Formula & Symmetry & Case & Method & Result \\
\hline
HgTeCl & P-1 & sheet, 1 layer & evGW0@r²SCAN & calculated minimum direct band gap 3.318 eV \\
Ba$_2$CdZnO$_2$S$_2$ & P3m1, trigonal & - & DFT-HSE06 & calculated minimum direct band gap 3.196 eV \\
Cs2CaF4 & I4/mmm & (001) surface, 14.7 Å film & DFT-r2SCAN & surface formation energy 0.16 J/m^2 \\
Cu$_2$TeCl$_6$ & - & neutral Cu antisite on the Te site (Cu$_{\mathrm{Te}}$) in a sheet, 36-atom cell & DFT-PBEsol & total magnetization of the cell 1 Bohr magnetons; largest local magnetic moment (spin contribution) 0.392 Bohr magnetons \\
GaAl$_5$P$_4$As$_2$ & P3m1, trigonal & neutral Ga antisite on the P site (Ga$_{\mathrm{P}}$) (site 1 of 4), 36-atom cell, from the pure elements & DFT-PBEsol & E$_{form}$ 3.49 eV \\
Mg$_4$Cd$_3$Hg$_3$S$_2$Se$_8$ & Pm, monoclinic & - & DFT-r2SCAN & average nearest-neighbor distance around Cd (CN = 4) 2.631 Å; average nearest-neighbor distance around Hg (CN = 4) 2.655 Å \\
Au$_4$AgCu$_2$ & Pbam, orthorhombic & Li-on-Au substitution (Li$_{\mathrm{Au}}$) (12-fold site), 1 in 16 & DFT-r2SCAN & density of states within about 0.4 eV of the Fermi energy 0.277 states/eV per atom \\
Rh$_3$NiGa$_2$ & P$\bar{3}$m1, trigonal & (11$\bar{2}$0) slab, 8.4 Å film & DFT-PBEsol & net spin moment 0.11 μB per atom \\
Ga$_3$Al$_4$P$_2$As$_5$ & I$\bar{4}$m2, tetragonal & Si-on-Al substitution (Si$_{\mathrm{Al}}$) (next to 2 As and 2 P), 1 in 8 & DFT-PBEsol & ΔE$_{sub}$ 1.60 eV \\
Sc3PdNi2 & P4/mmm & (101) surface, 12.0 Å film & DFT-HSE06 & density of states within about 0.2 eV of the Fermi energy 0.510 states/eV per atom \\
CrCo$_5$Ga$_4$ & P4/mmm, tetragonal & (1 0 1) slab, 8.3 Å film & PBEsol+DMFT & calculated electronic band gap 0.00 eV \\
Cd$_2$HgTe$_3$ & Imm2, orthorhombic & (0 1 0) slab, 6.9 Å film & r²SCAN+D3(BJ)-ATM & electron affinity 3.68 eV \\
WMoS$_4$ & Cmm2, orthorhombic & freestanding sheet, 3 layers & r²SCAN+D3(BJ) & cleavage energy 0.45 J/m^2 \\
Y6CoCu5 & C2/m & Li substituting for Cu (site 2 of 3), 1 in 10 & DFT-PBEsol & density of states within about 0.4 eV of the Fermi energy 0.725 states/eV per atom \\
Y$_2$ZnGa$_3$ & P3m1, trigonal & neutral Ga vacancy (V$_{\mathrm{Ga}}$) (site 1 of 3), 24-atom cell, from the pure elements & PET-OMat-S (machine-learned potential) & E$_{form}$ 1.34 eV \\
IrSn$_2$ & Fm$\bar{3}$m, cubic & Co-on-Sn substitution (Co$_{\mathrm{Sn}}$), 1 in 16 & r²SCAN+rVV10 & density of states within about 0.4 eV of the Fermi energy 0.458 states/eV per atom; spin polarisation near the Fermi level -0.50 %; total magnetization of the cell 2.326 Bohr magnetons; largest local magnetic moment (spin contribution) 2.231 Bohr magnetons \\